Relaxed structures from a DFT study of an ordered alloy with S on 1 of 16 Ge sites in Ge (Fd-3m); neutral Ge15S cell of symmetry R3m, in tension along [111]

They can include metastable forms, forms that only their symmetry keeps from distorting, and reference structures, such as a clean host or a free molecule. Many lattices were held, and may come from another functional.

The crystal with its guest (Ge15S), relaxed in r2SCAN with its tensile strain held at 1% and its other strains free:
{"group": "R3m", "cell": {"a": 8.058, "c": 19.978}, "sites": [["Ge", "3a", 0, 0, 0.3756], ["Ge", "3a", 0, 0, 0.4999], ["Ge", "3a", 0, 0, 0.871], ["Ge", "9b", 0.0008, 0.5004, 0.9998], ["Ge", "9b", 0.0066, 0.5033, 0.3763], ["Ge", "9b", 0.167, 0.334, 0.2086], ["Ge", "9b", 0.1672, 0.3345, 0.8332], ["S", "3a", 0, 0, 0.9994]]}

The crystal with its guest (Ge15S), relaxed in r2SCAN with its tensile strain held at 2.5% and its other strains free:
{"group": "R3m", "cell": {"a": 8.022, "c": 20.275}, "sites": [["Ge", "3a", 0, 0, 0.1313], ["Ge", "3a", 0, 0, 0.5004], ["Ge", "3a", 0, 0, 0.6239], ["Ge", "9b", 0.0008, 0.5004, 0.1242], ["Ge", "9b", 0.0017, 0.5008, 0.5006], ["Ge", "9b", 0.1672, 0.3343, 0.3338], ["Ge", "9b", 0.1688, 0.3375, 0.9562], ["S", "3a", 0, 0, 0.9998]]}

The crystal with its guest (Ge15S), relaxed in r2SCAN with its tensile strain held at 5% and its other strains free:
{"group": "R3m", "cell": {"a": 7.982, "c": 20.769}, "sites": [["Ge", "3a", 0, 0, 0.3763], ["Ge", "3a", 0, 0, 0.499], ["Ge", "3a", 0, 0, 0.8665], ["Ge", "9b", 0.0014, 0.5007, 0.9989], ["Ge", "9b", 0.0017, 0.5009, 0.3782], ["Ge", "9b", 0.1671, 0.3343, 0.2093], ["Ge", "9b", 0.1676, 0.3352, 0.8321], ["S", "3a", 0, 0, 0.0027]]}

The crystal with its guest (Ge15S), relaxed in r2SCAN with its tensile strain held at 7.5% and its other strains free:
{"group": "R3m", "cell": {"a": 7.953, "c": 21.264}, "sites": [["Ge", "3a", 0, 0, 0.3763], ["Ge", "3a", 0, 0, 0.4983], ["Ge", "3a", 0, 0, 0.8664], ["Ge", "9b", 0.0012, 0.5006, 0.379], ["Ge", "9b", 0.0019, 0.5009, 0.9982], ["Ge", "9b", 0.1671, 0.3341, 0.209], ["Ge", "9b", 0.1671, 0.3343, 0.8316], ["S", "3a", 0, 0, 0.0057]]}

The crystal with its guest (Ge15S), relaxed in r2SCAN with its tensile strain held at 10% and its other strains free:
{"group": "R3m", "cell": {"a": 7.929, "c": 21.758}, "sites": [["Ge", "3a", 0, 0, 0.3765], ["Ge", "3a", 0, 0, 0.4982], ["Ge", "3a", 0, 0, 0.8658], ["Ge", "9b", 0.0009, 0.5004, 0.3796], ["Ge", "9b", 0.0026, 0.5013, 0.9978], ["Ge", "9b", 0.1669, 0.3338, 0.2088], ["Ge", "9b", 0.167, 0.334, 0.8312], ["S", "3a", 0, 0, 0.0075]]}

The crystal with its guest (Ge15S), relaxed in r2SCAN with its tensile strain held at 12.5% and its other strains free:
{"group": "R3m", "cell": {"a": 7.906, "c": 22.253}, "sites": [["Ge", "3a", 0, 0, 0.3761], ["Ge", "3a", 0, 0, 0.4977], ["Ge", "3a", 0, 0, 0.8651], ["Ge", "9b", 0.0011, 0.5006, 0.3802], ["Ge", "9b", 0.0027, 0.5013, 0.9976], ["Ge", "9b", 0.1671, 0.3341, 0.831], ["Ge", "9b", 0.1671, 0.3342, 0.2084], ["S", "3a", 0, 0, 0.0092]]}

The crystal with its guest (Ge15S), relaxed in r2SCAN with its tensile strain held at 15% and its other strains free:
{"group": "R3m", "cell": {"a": 7.89, "c": 22.747}, "sites": [["Ge", "3a", 0, 0, 0.1362], ["Ge", "3a", 0, 0, 0.5022], ["Ge", "3a", 0, 0, 0.6239], ["Ge", "9b", 0.0011, 0.5005, 0.1252], ["Ge", "9b", 0.0014, 0.5007, 0.5026], ["Ge", "9b", 0.1674, 0.3348, 0.9528], ["Ge", "9b", 0.1681, 0.3362, 0.3355], ["S", "3a", 0, 0, 0.9894]]}

The crystal with its guest (Ge15S), relaxed in r2SCAN with its tensile strain held at 20% and its other strains free:
{"group": "R3m", "cell": {"a": 7.858, "c": 23.736}, "sites": [["Ge", "3a", 0, 0, 0.1388], ["Ge", "3a", 0, 0, 0.5029], ["Ge", "3a", 0, 0, 0.6231], ["Ge", "9b", 0.0007, 0.5004, 0.127], ["Ge", "9b", 0.0021, 0.501, 0.5041], ["Ge", "9b", 0.1681, 0.3362, 0.9518], ["Ge", "9b", 0.1684, 0.3369, 0.3335], ["S", "3a", 0, 0, 0.9857]]}

The crystal with its guest (Ge15S), relaxed in r2SCAN with its tensile strain held at 22.5% and its other strains free:
{"group": "R3m", "cell": {"a": 7.844, "c": 24.231}, "sites": [["Ge", "3a", 0, 0, 0.1411], ["Ge", "3a", 0, 0, 0.5048], ["Ge", "3a", 0, 0, 0.6212], ["Ge", "9b", 0.0012, 0.5006, 0.13], ["Ge", "9b", 0.0027, 0.5013, 0.5059], ["Ge", "9b", 0.1687, 0.3374, 0.3308], ["Ge", "9b", 0.1689, 0.3378, 0.9503], ["S", "3a", 0, 0, 0.9818]]}

The crystal with its guest (Ge15S), relaxed in r2SCAN with its tensile strain held at 17.5% and its other strains free:
{"group": "R3m", "cell": {"a": 7.875, "c": 23.242}, "sites": [["Ge", "3a", 0, 0, 0.1375], ["Ge", "3a", 0, 0, 0.5024], ["Ge", "3a", 0, 0, 0.6236], ["Ge", "9b", 0.0009, 0.5004, 0.126], ["Ge", "9b", 0.0018, 0.5009, 0.5032], ["Ge", "9b", 0.1678, 0.3356, 0.9524], ["Ge", "9b", 0.1683, 0.3367, 0.3348], ["S", "3a", 0, 0, 0.9875]]}

The crystal with its guest (Ge15S), relaxed in PBEsol with its tensile strain held at 1% and its other strains free:
{"group": "R3m", "cell": {"a": 8.038, "c": 19.961}, "sites": [["Ge", "3a", 0, 0, 0.1289], ["Ge", "3a", 0, 0, 0.5001], ["Ge", "3a", 0, 0, 0.6243], ["Ge", "9b", 0.0008, 0.5004, 0.1246], ["Ge", "9b", 0.0015, 0.5007, 0.5001], ["Ge", "9b", 0.1672, 0.3344, 0.3336], ["Ge", "9b", 0.1696, 0.3393, 0.9569], ["S", "3a", 0, 0, 0.001]]}

The crystal with its guest (Ge15S), relaxed in PBEsol with its tensile strain held at 2.5% and its other strains free:
{"group": "R3m", "cell": {"a": 8.009, "c": 20.257}, "sites": [["Ge", "3a", 0, 0, 0.3763], ["Ge", "3a", 0, 0, 0.4996], ["Ge", "3a", 0, 0, 0.8696], ["Ge", "9b", 0.0012, 0.5006, 0.9995], ["Ge", "9b", 0.0039, 0.502, 0.377], ["Ge", "9b", 0.1671, 0.3342, 0.2093], ["Ge", "9b", 0.1678, 0.3355, 0.8328], ["S", "3a", 0, 0, 0.9985]]}

The crystal with its guest (Ge15S), relaxed in PBEsol with its tensile strain held at 5% and its other strains free:
{"group": "R3m", "cell": {"a": 7.962, "c": 20.752}, "sites": [["Ge", "3a", 0, 0, 0.3768], ["Ge", "3a", 0, 0, 0.4991], ["Ge", "3a", 0, 0, 0.8675], ["Ge", "9b", 0.0014, 0.5007, 0.378], ["Ge", "9b", 0.0016, 0.5008, 0.9991], ["Ge", "9b", 0.1672, 0.3343, 0.2098], ["Ge", "9b", 0.1681, 0.3361, 0.8321], ["S", "3a", 0, 0, 0.9995]]}

The crystal with its guest (Ge15S), relaxed in PBEsol with its tensile strain held at 7.5% and its other strains free:
{"group": "R3m", "cell": {"a": 7.924, "c": 21.246}, "sites": [["Ge", "3a", 0, 0, 0.1335], ["Ge", "3a", 0, 0, 0.5014], ["Ge", "3a", 0, 0, 0.623], ["Ge", "9b", 0.001, 0.5005, 0.1235], ["Ge", "9b", 0.0027, 0.5014, 0.5017], ["Ge", "9b", 0.1667, 0.3335, 0.9545], ["Ge", "9b", 0.1676, 0.3353, 0.3349], ["S", "3a", 0, 0, 0.9983]]}

The crystal with its guest (Ge15S), relaxed in PBEsol with its tensile strain held at 10% and its other strains free:
{"group": "R3m", "cell": {"a": 7.908, "c": 21.74}, "sites": [["Ge", "3a", 0, 0, 0.377], ["Ge", "3a", 0, 0, 0.4982], ["Ge", "3a", 0, 0, 0.8657], ["Ge", "9b", 0.0024, 0.5012, 0.998], ["Ge", "9b", 0.1668, 0.3336, 0.7128], ["Ge", "9b", 0.1672, 0.3343, 0.2096], ["Ge", "9b", 0.168, 0.3359, 0.8312], ["S", "3a", 0, 0, 0.004]]}

The crystal with its guest (Ge15S), relaxed in PBEsol with its tensile strain held at 12.5% and its other strains free:
{"group": "R3m", "cell": {"a": 7.879, "c": 22.234}, "sites": [["Ge", "3a", 0, 0, 0.3771], ["Ge", "3a", 0, 0, 0.4979], ["Ge", "3a", 0, 0, 0.865], ["Ge", "9b", 0.0028, 0.5014, 0.9978], ["Ge", "9b", 0.1667, 0.3335, 0.7133], ["Ge", "9b", 0.1671, 0.3342, 0.2094], ["Ge", "9b", 0.1679, 0.3357, 0.8308], ["S", "3a", 0, 0, 0.0062]]}

The crystal with its guest (Ge15S), relaxed in PBEsol with its tensile strain held at 15% and its other strains free:
{"group": "R3m", "cell": {"a": 7.851, "c": 22.728}, "sites": [["Ge", "3a", 0, 0, 0.135], ["Ge", "3a", 0, 0, 0.5025], ["Ge", "3a", 0, 0, 0.6228], ["Ge", "9b", 0.0005, 0.5002, 0.1243], ["Ge", "9b", 0.0018, 0.5009, 0.5032], ["Ge", "9b", 0.1669, 0.3338, 0.9529], ["Ge", "9b", 0.1682, 0.3365, 0.3357], ["S", "3a", 0, 0, 0.9913]]}

The crystal with its guest (Ge15S), relaxed in PBEsol with its tensile strain held at 17.5% and its other strains free:
{"group": "R3m", "cell": {"a": 7.823, "c": 23.222}, "sites": [["Ge", "3a", 0, 0, 0.1352], ["Ge", "3a", 0, 0, 0.5033], ["Ge", "3a", 0, 0, 0.6226], ["Ge", "9b", 0.0001, 0.5001, 0.125], ["Ge", "9b", 0.0013, 0.5007, 0.5042], ["Ge", "9b", 0.1674, 0.3348, 0.9523], ["Ge", "9b", 0.1684, 0.3368, 0.3353], ["S", "3a", 0, 0, 0.9887]]}

The crystal with its guest (Ge15S), relaxed in PBEsol with its tensile strain held at 22.5% and its other strains free:
{"group": "R3m", "cell": {"a": 7.796, "c": 24.21}, "sites": [["Ge", "3a", 0, 0, 0.1406], ["Ge", "3a", 0, 0, 0.5052], ["Ge", "3a", 0, 0, 0.6209], ["Ge", "9b", 0.001, 0.5005, 0.1275], ["Ge", "9b", 0.0043, 0.5022, 0.5062], ["Ge", "9b", 0.1683, 0.3365, 0.9506], ["Ge", "9b", 0.1687, 0.3373, 0.332], ["S", "3a", 0, 0, 0.9842]]}

The crystal with its guest (Ge15S), relaxed in PBEsol with its tensile strain held at 20% and its other strains free:
{"group": "R3m", "cell": {"a": 7.797, "c": 23.716}, "sites": [["Ge", "3a", 0, 0, 0.1364], ["Ge", "3a", 0, 0, 0.5043], ["Ge", "3a", 0, 0, 0.6219], ["Ge", "9b", 0.0002, 0.5001, 0.126], ["Ge", "9b", 0.0017, 0.5008, 0.5053], ["Ge", "9b", 0.168, 0.336, 0.9516], ["Ge", "9b", 0.1686, 0.3372, 0.3341], ["S", "3a", 0, 0, 0.9865]]}

The crystal with its guest (Ge15S), relaxed in PBEsol with its tensile strain held at 21.25% and its other strains free:
{"group": "R3m", "cell": {"a": 7.797, "c": 23.963}, "sites": [["Ge", "3a", 0, 0, 0.3784], ["Ge", "3a", 0, 0, 0.4953], ["Ge", "3a", 0, 0, 0.8617], ["Ge", "9b", 0.003, 0.5015, 0.3822], ["Ge", "9b", 0.0039, 0.5019, 0.0001], ["Ge", "9b", 0.167, 0.334, 0.2067], ["Ge", "9b", 0.1681, 0.3363, 0.8277], ["S", "3a", 0, 0, 0.0145]]}

The crystal with its guest (Ge15S), relaxed in PBEsol with its tensile strain held at 20.7% and its other strains free:
{"group": "R3m", "cell": {"a": 7.795, "c": 23.854}, "sites": [["Ge", "3a", 0, 0, 0.3782], ["Ge", "3a", 0, 0, 0.4954], ["Ge", "3a", 0, 0, 0.8627], ["Ge", "9b", 0.0029, 0.5014, 0.382], ["Ge", "9b", 0.0038, 0.5019, 0.9997], ["Ge", "9b", 0.1669, 0.3337, 0.207], ["Ge", "9b", 0.1678, 0.3356, 0.8279], ["S", "3a", 0, 0, 0.0141]]}

The crystal with its guest (Ge15S), relaxed in RPBE with its tensile strain held at 1% and its other strains free:
{"group": "R3m", "cell": {"a": 8.255, "c": 20.48}, "sites": [["Ge", "3a", 0, 0, 0.3756], ["Ge", "3a", 0, 0, 0.4998], ["Ge", "3a", 0, 0, 0.8712], ["Ge", "9b", 0.0013, 0.5006, 0.9996], ["Ge", "9b", 0.0061, 0.5031, 0.3763], ["Ge", "9b", 0.1671, 0.3342, 0.2086], ["Ge", "9b", 0.1674, 0.3348, 0.8333], ["S", "3a", 0, 0, 0.9997]]}

The crystal with its guest (Ge15S), relaxed in RPBE with its tensile strain held at 2.5% and its other strains free:
{"group": "R3m", "cell": {"a": 8.232, "c": 20.784}, "sites": [["Ge", "3a", 0, 0, 0.1303], ["Ge", "3a", 0, 0, 0.5006], ["Ge", "3a", 0, 0, 0.6241], ["Ge", "9b", 0.001, 0.5005, 0.1244], ["Ge", "9b", 0.0018, 0.5009, 0.5004], ["Ge", "9b", 0.1674, 0.3348, 0.334], ["Ge", "9b", 0.1688, 0.3377, 0.9564], ["S", "3a", 0, 0, 0.9993]]}

The crystal with its guest (Ge15S), relaxed in RPBE with its tensile strain held at 5% and its other strains free:
{"group": "R3m", "cell": {"a": 8.192, "c": 21.291}, "sites": [["Ge", "3a", 0, 0, 0.1324], ["Ge", "3a", 0, 0, 0.5011], ["Ge", "3a", 0, 0, 0.6239], ["Ge", "9b", 0.001, 0.5005, 0.1243], ["Ge", "9b", 0.0017, 0.5009, 0.5011], ["Ge", "9b", 0.1676, 0.3352, 0.3346], ["Ge", "9b", 0.1677, 0.3353, 0.9554], ["S", "3a", 0, 0, 0.9967]]}

The crystal with its guest (Ge15S), relaxed in RPBE with its tensile strain held at 7.5% and its other strains free:
{"group": "R3m", "cell": {"a": 8.155, "c": 21.798}, "sites": [["Ge", "3a", 0, 0, 0.1337], ["Ge", "3a", 0, 0, 0.5017], ["Ge", "3a", 0, 0, 0.6238], ["Ge", "9b", 0.0011, 0.5005, 0.1243], ["Ge", "9b", 0.0016, 0.5008, 0.5015], ["Ge", "9b", 0.1672, 0.3343, 0.9546], ["Ge", "9b", 0.1677, 0.3355, 0.3351], ["S", "3a", 0, 0, 0.9943]]}

The crystal with its guest (Ge15S), relaxed in RPBE with its tensile strain held at 10% and its other strains free:
{"group": "R3m", "cell": {"a": 8.135, "c": 22.305}, "sites": [["Ge", "3a", 0, 0, 0.3762], ["Ge", "3a", 0, 0, 0.4982], ["Ge", "3a", 0, 0, 0.8644], ["Ge", "9b", 0.0003, 0.5002, 0.3793], ["Ge", "9b", 0.0025, 0.5013, 0.9981], ["Ge", "9b", 0.1673, 0.3346, 0.209], ["Ge", "9b", 0.1678, 0.3356, 0.8315], ["S", "3a", 0, 0, 0.0074]]}

The crystal with its guest (Ge15S), relaxed in RPBE with its tensile strain held at 12.5% and its other strains free:
{"group": "R3m", "cell": {"a": 8.12, "c": 22.812}, "sites": [["Ge", "3a", 0, 0, 0.137], ["Ge", "3a", 0, 0, 0.502], ["Ge", "3a", 0, 0, 0.6239], ["Ge", "9b", 0.0014, 0.5007, 0.1246], ["Ge", "9b", 0.0027, 0.5013, 0.5021], ["Ge", "9b", 0.1668, 0.3336, 0.9535], ["Ge", "9b", 0.1681, 0.3361, 0.3353], ["S", "3a", 0, 0, 0.9906]]}

The crystal with its guest (Ge15S), relaxed in RPBE with its tensile strain held at 15% and its other strains free:
{"group": "R3m", "cell": {"a": 8.09, "c": 23.318}, "sites": [["Ge", "3a", 0, 0, 0.3763], ["Ge", "3a", 0, 0, 0.4976], ["Ge", "3a", 0, 0, 0.8614], ["Ge", "9b", 0.0005, 0.5002, 0.3805], ["Ge", "9b", 0.003, 0.5015, 0.9984], ["Ge", "9b", 0.1675, 0.335, 0.2083], ["Ge", "9b", 0.1683, 0.3367, 0.8307], ["S", "3a", 0, 0, 0.0112]]}

The crystal with its guest (Ge15S), relaxed in RPBE with its tensile strain held at 20% and its other strains free:
{"group": "R3m", "cell": {"a": 8.072, "c": 24.332}, "sites": [["Ge", "3a", 0, 0, 0.1431], ["Ge", "3a", 0, 0, 0.5032], ["Ge", "3a", 0, 0, 0.6235], ["Ge", "9b", 0.0024, 0.5012, 0.1266], ["Ge", "9b", 0.0055, 0.5028, 0.504], ["Ge", "9b", 0.1675, 0.335, 0.9518], ["Ge", "9b", 0.1684, 0.3367, 0.3329], ["S", "3a", 0, 0, 0.9844]]}

The crystal with its guest (Ge15S), relaxed in RPBE with its tensile strain held at 18.75% and its other strains free:
{"group": "R3m", "cell": {"a": 8.07, "c": 24.079}, "sites": [["Ge", "3a", 0, 0, 0.1417], ["Ge", "3a", 0, 0, 0.503], ["Ge", "3a", 0, 0, 0.6236], ["Ge", "9b", 0.0022, 0.5011, 0.1261], ["Ge", "9b", 0.0049, 0.5024, 0.5036], ["Ge", "9b", 0.1673, 0.3347, 0.9521], ["Ge", "9b", 0.1683, 0.3366, 0.3336], ["S", "3a", 0, 0, 0.9856]]}

The crystal with its guest (Ge15S), relaxed in RPBE with its tensile strain held at 17.5% and its other strains free:
{"group": "R3m", "cell": {"a": 8.078, "c": 23.825}, "sites": [["Ge", "3a", 0, 0, 0.1406], ["Ge", "3a", 0, 0, 0.5027], ["Ge", "3a", 0, 0, 0.6238], ["Ge", "9b", 0.0021, 0.501, 0.1255], ["Ge", "9b", 0.0044, 0.5022, 0.5031], ["Ge", "9b", 0.1672, 0.3343, 0.9524], ["Ge", "9b", 0.1683, 0.3365, 0.3343], ["S", "3a", 0, 0, 0.9868]]}
